[r2SCAN+rVV10] substrate-free Hf0.5Zr0.5O2 film 5 cation layers thick, cut parallel to the (101) plane of the tetragonal P42/nmc crystal, indexed on a 3.6 × 3.6 × 5.2 Å cell, Hf and Zr in alternate planes, with 3 H2O taken up on each face per 45 Å² cell (remark: not checked against measurements; it may have no barrier to the lower form; sensitive to the arrangement of H; only metastable): average bond length of OH bonded to 3 cations on the surface with the lower vacuum level = 2.32 Å, mean QTAIM charge of OH bonded to 3 cations at the surface with the lower vacuum energy level = -0.71 e